{"compound": "alpha-cristobalite SiO₂", "system": "-0.5% biaxial strain parallel to (001)", "method": "GGA-PBEsol", "lowest optical phonon frequency at Γ (imaginary shown as negative) [cm-1]": 37.04}
{"compound": "YScIn", "space_group": "P4/nmm, tetragonal", "method": "GGA-PBEsol", "lowest optical phonon frequency at Γ (imaginary shown as negative) [cm-1]": 66.88, "phonon-limited in-plane resistivity ρ_ab at 300 K [μΩ cm]": 128.5, "phonon-limited resistivity along the c axis at 300 K [μΩ cm]": 231.0, "electron-phonon coupling constant λ": 0.718, "electron mean free path at 300 K [nm]": 1.762}
{"compound": "Sc₆Sn₂SiTe₃", "space_group": "C2/m, monoclinic", "method": "r²SCAN", "lowest optical phonon frequency at Γ (imaginary shown as negative) [cm-1]": 76.18}
{"compound": "2H-WS₂", "method": "rVV10", "lowest optical phonon frequency at Γ (imaginary shown as negative) [cm-1]": 23.97}
{"compound": "rock salt BaO", "system": "+1% biaxial strain parallel to (001)", "method": "r²SCAN", "remark": "doubtful: two programs disagree under PBEsol", "lowest optical phonon frequency at Γ (imaginary shown as negative) [cm-1]": 78.26}
{"compound": "MnFe₂Zn₄", "space_group": "R3̄m, rhombohedral", "method": "MACE-MPA-0 (machine-learned potential)", "lowest optical phonon frequency at Γ (imaginary shown as negative) [cm-1]": 89.46}
{"compound": "HfIn₂Ga", "space_group": "I4̄m2, tetragonal", "system": "at the lattice parameters of HfIn₂Al", "method": "r²SCAN", "lowest optical phonon frequency at Γ (imaginary shown as negative) [cm-1]": 59.40}
{"compound": "In₄PAs₂Sb", "space_group": "I4̄, tetragonal", "method": "r²SCAN", "lowest optical phonon frequency at Γ (imaginary shown as negative) [cm-1]": 52.20, "lattice thermal conductivity (κ_xx + κ_yy + κ_zz)/3 at 300 K [W m⁻¹ K⁻¹]": 15.13, "lattice contribution to the thermal conductivity normal to the c axis at 300 K [W m⁻¹ K⁻¹]": 15.38, "c-axis phonon thermal conductivity κ_ph at T = 300 K [W m⁻¹ K⁻¹]": 14.64, "isotropic average of the lattice thermal conductivity tensor at 300 K in the absence of isotopic disorder [W m⁻¹ K⁻¹]": 15.18}
{"compound": "Ag₂CdSiSe₄", "space_group": "I4̄2m, tetragonal", "system": "+0.5% strain applied along the [001] axis", "method": "HSE", "lowest optical phonon frequency at Γ (imaginary shown as negative) [cm-1]": 33.99}
{"compound": "ZrSn2S2Se4", "space_group": "C2/m", "system": "at 0.5 GPa", "method": "r²SCAN+D3(BJ)", "lowest optical phonon frequency at Γ (imaginary shown as negative) [cm-1]": 31.02}
{"compound": "Rb₂AgTlI₄", "space_group": "P2/m, monoclinic", "method": "HSE", "lowest optical phonon frequency at Γ (imaginary shown as negative) [cm-1]": -38.55}
{"compound": "RbCsMgBrCl₃", "space_group": "I4mm, tetragonal", "system": "+3% (001) biaxial strain, out-of-plane dimension fixed", "method": "HSE", "lowest optical phonon frequency at Γ (imaginary shown as negative) [cm-1]": 42.62}
{"compound": "Mo4S7Te", "space_group": "R3m", "method": "HSE", "remark": "doubtful: the run may have ended in a false, metastable or unconverged electronic or spin state", "lowest optical phonon frequency at Γ (imaginary shown as negative) [cm-1]": -365.2}
{"compound": "MgHfN₂", "space_group": "R3̄m, rhombohedral", "system": "pressurized to 10 GPa", "method": "r²SCAN", "lowest optical phonon frequency at Γ (imaginary shown as negative) [cm-1]": 184.3}
{"compound": "Ba₃GaN₃", "space_group": "P6₃/m, hexagonal", "method": "GGA-PBEsol", "lowest optical phonon frequency at Γ (imaginary shown as negative) [cm-1]": 66.77, "lattice thermal conductivity (κ_xx + κ_yy + κ_zz)/3 at 300 K [W m⁻¹ K⁻¹]": 2.136, "lattice contribution to the thermal conductivity normal to the c axis at 300 K [W m⁻¹ K⁻¹]": 1.673, "c-axis phonon thermal conductivity κ_ph at T = 300 K [W m⁻¹ K⁻¹]": 3.062, "isotropic average of the lattice thermal conductivity tensor at 300 K in the absence of isotopic disorder [W m⁻¹ K⁻¹]": 2.140}
{"compound": "Ti₂Ni", "space_group": "I4/mmm, tetragonal", "method": "r²SCAN", "lowest optical phonon frequency at Γ (imaginary shown as negative) [cm-1]": 176.7}